Calculated properties

At the optB88-vdW//rev-vdW-DF2 level, SiH₃SiH₂ adsorbed on Si-terminated IrSi(011) (axes b < a < c) with 5.1 F per nm² adsorbed beforehand (in-plane cell area 1.57 nm²) (remark: the same calculation in rev-vdW-DF2 missed its lab check on clean surfaces; a bond is so stretched that an adsorbate may be little more than its pieces) shows an E_f (vs. SiH₄(g), H₂(g)) of -1.64 eV.
According to DFT-HSE06, substitutional N on the O site in amorphous Ga-Zn-O (Ga:Zn = 1:1) (site: O, original coordination: 2 Ga (1.85, 1.89 Å) + 1 Zn (1.97 Å), Fermi level: CBM, reference states: ½N₂ and ½O₂) (remark: a learned potential made the glass; not checked against measurements, and a related check on crystals missed; a single hole may be bound too weakly; one site in one model) has a formation energy in charge state 0 of 4.65 eV.
According to DFT-r2SCAN, O_i near the a-HfO₂/a-InGaZnO₄ interface (d = 5.5 Å into a-HfO₂ (interface 2), coordination 2 Hf + 1 O for charge +2 and 3 Hf for charge -2, Fermi level at the a-InGaZnO₄ valence-band maximum, μ from O₂ molecules) (remark: one site in one model; not converged with the cell's size; not checked against measurements) has a defect formation energy in charge state -2 of 2.97 eV.
According to r²SCAN+rVV10//rev-vdW-DF2, Al(N(CH3)2)(Me-amd) adsorbed on Al/Cu-terminated θ-CuAl2(101) (Me-amd: N,N'-dimethylacetamidinate) (remark: the same calculation in rev-vdW-DF2 missed its lab check) has an E_form using solid Al and CH₄, NH₃ and H₂ gases as references of 3.78 eV.
At the rev-vdW-DF2 level, CNH on Si/Ti-terminated Ti₅Si₃(0001) (remark: this method missed its lab check; the program warned about an electronic state; an adsorbed atom has sunk below the surface) shows a formation energy relative to CH₄(g), NH₃(g) and H₂(g) of -0.16 eV.
According to DFT-HSE06, interstitial H near the interface of ZrO2/SiO2 on Si(001) (1.4 Å into the amorphous ZrO2 from interface 3, the second interface of SiO2 with ZrO2, bonded to 1 O at charge +1, bonded to 2 Zr at charge -1, Fermi level at the VBM of Si, against H2 molecules) (remark: one site in one model; the H stays a proton, with its electrons on the stack's own atoms; not checked against measurements) has a defect formation energy in charge state 0 of 0.95 eV.
At the RPBE//rev-vdW-DF2 level, HCO adsorbed on Rh(211) already carrying 2.8 CH₂CHCH₂ adsorbates per square nanometre (in-plane cell area 1.07 nm²) (remark: the same calculation in rev-vdW-DF2 missed its lab check on clean surfaces; an adsorbed state may be short-lived) shows a formation energy relative to CH₄(g), H₂O(g) and H₂(g) of 2.11 eV and a change in adsorbate binding energy from the clean surface (positive = weakened, negative = strengthened) of 0.21 eV.
At the DFT-HSE06 level, O interstitial near the SiO₂–Si(111) interface (interface 2, 0.5 Å into the Si, coordinated by 2 Si in charge state 0 and 2 Si in charge state -2, Fermi level at the valence-band maximum of Si, relative to the O₂ molecule) (remark: one site in one model; its depth differs with its charge; not checked against measurements) shows a defect formation energy in charge state -2 of 2.09 eV.
According to RPBE//rev-vdW-DF2, SiH2I adsorbed on Ni/Si-terminated NiSi(111) precovered with 1.9 dmap per nm² (1.54 nm² cell, dmap: 1-dimethylamino-2-propoxide) (remark: the same calculation in rev-vdW-DF2 missed its lab check on clean surfaces; the layer has a lower arrangement that the search missed) has a formation energy relative to SiH₄(g), HI(g) and H₂(g) of -1.53 eV.
According to r²SCAN+rVV10//rev-vdW-DF2, atomic Ni adsorbed on Ni-terminated δ-Ni2Si(100) (axes b < a < c) precovered with 5.7 CO per nm² (1.05 nm² cell) (remark: the same calculation in rev-vdW-DF2 missed its lab check on clean surfaces) has a ΔE_f (reference: Ni(s)) of 0.10 eV and a change in adsorbate binding energy from the clean surface (positive = weakened, negative = strengthened) of -0.10 eV.
According to optB88-vdW//rev-vdW-DF2, CH₃CH₂CH₂ on the Al/Cu-terminated η2-CuAl(001) surface, with a the longest and b the shortest cell axis (remark: the same calculation in rev-vdW-DF2 missed its lab check) has an E_f (vs. CH₄(g), H₂(g)) of 1.08 eV.
At the HISS level, interstitial carbon near the interfaces of SiO₂ with the two polar faces of 4H-SiC (model 3) (3.6 Å into the 4H-SiC from interface 2, the C face, (000-1), of 4H-SiC against SiO2, bonded to 1 C + 3 Si at charge +2, bonded to 1 C + 3 Si at charge -2, Fermi level at the VBM of 4H-SiC, against graphite) (remark: one site in one model; includes a wider rearrangement of the stack; not converged with the cell's size; its depth differs with its charge; not checked against measurements) shows a defect formation energy in charge state -2 of 10.98 eV.